DFT results

Formula	Space group	Theory	Softest optical mode frequency at q = 0 (negative if unstable) [cm^-1]
CoFe3Pt	P4mm	MACE-MPA-0 (machine-learned potential)	59.19
Ga2GdInO6	Cm	MACE-MPA-0 (machine-learned potential)	58.35
HfVC	Pnma	MACE-MPA-0 (machine-learned potential)	56.62
NiPdW2	Pmmm	SevenNet-l3i5 (machine-learned potential)	43.06